Simulation summary

formula	space group	case	method	result
wurtzite magnesium selenide	P6_3mc	Si(Se), sublattice concentration 1/36	r2SCAN0	total spin magnetic moment of the cell 2 μB; maximum spin magnetic moment on a single atom 0.437 μB
PtSn2Se6	P-31m	2D form, 1-layer-thick film	r2SCAN+rVV10+SOC	electron affinity (EA) 4.63 eV
VTaHfC2	R3m	-	DFT-r2SCAN	ΔHf -0.69 eV atom⁻¹
TiZr2Ge2	P4/mbm	-	DFT-r2SCAN	cell parameter a 6.972 Å; lattice parameter c 3.796 Å; mass density 6.759 g/cm^3; average nearest-neighbor distance 2.673 Å; average distance between Zr and its 6 nearest neighbours 2.807 Å
Fe4VTi3Ta4	P2/m	-	DFT-PBEsol	ΔE_mix vs. Imma TaVFe and Imma TaTiFe 5.941 meV per atom; Poisson's ratio (Voigt–Reuss–Hill average) 0.329; vL (polycrystal) 5.316 km/s; polycrystalline transverse sound velocity 2.684 km/s; Debye temperature ΘD from the average sound velocity 370.7 K
Zn2Ag3Sc	P6_3/mmc	(10-10) facet, 11.6-Å-thick slab	DFT-HSE06	workfunction 4.20 eV
CdAg2GeSe2Te2	Fmm2	(110) facet, 9.2-Å-thick slab	DFT-PBEsol	calculated band-gap energy 0.85 eV
ZnPtZr4	C2/m	(100) facet, 16.3-Å-thick slab	DFT-r2SCAN	workfunction 4.16 eV
pyrite-type ruthenia	-	S(O), sublattice concentration 1/32	AM05	density of states N(E) averaged over approximately EF ± 0.4 eV 0.569 states/eV per atom
Cu3Ag2Co2	Cm	Pb(Ag) (next to 4 Ag, 5 Co and 3 Cu), sublattice concentration 1/10	DFT-PBEsol	substitution energy 0.46 eV
VTi2C	P6_3/mmc	(11-20) facet, 5.9-Å-thick slab	r2SCAN+rVV10	E_surf 2.54 J m-2
AuCu5Sn6	R-3	(11-20) surface, 3.6 Å film	DFT-PBEsol	workfunction 4.37 eV
MgTi2Ir2	P4/mbm	-	DFT-PBEsol	density of states N(E) averaged over approximately EF ± 0.2 eV 0.699 states/eV per atom; G_VRH 54.82 GPa; E_VRH 149.0 GPa; single-crystal elastic constant C11 237.4 GPa; single-crystal elastic constant C12 165.3 GPa; single-crystal elastic constant C13 107.3 GPa
MnCd4S4Se	I-4	-	DFT (LDA)	maximum spin magnetic moment on a single atom 4.032 μB
Hg4ZnSe2Te3	Imm2	(100) surface, 8.9 Å film	PET-MAD-S 1.6 (machine-learned potential)	E_surf 0.20 J m-2
Zn4AgAu3	R-3m	V(Zn)^{×} (14-fold site), 32-atom supercell	DFT-PBEsol	density of states N(E) averaged over approximately EF ± 0.4 eV 0.247 states/eV per atom